Simulation summary

With r2SCAN+rVV10, we obtain for initially bare amorphous-phase InGaZnO4 after a surface uptake of 12.0 × 10¹⁴ H atoms/cm² (1.16 nm² surface cell) (remark: a rebuilt layer, which a real surface needn't reach; from a provisional projection; one patch of a glass that a learned potential made) a mean ICOHP of the intact back bonds to Ga, Zn before the modification (surface O bonded to 1 H of the added atoms) of -5.20 eV and a mean ICOHP of the intact back bonds to Ga, Zn after the modification (surface O bonded to 1 H of the added atoms) of -4.24 eV.